Ba2RuH6 (Fm-3m) by r²SCAN => static permittivity that screens a point charge 10.7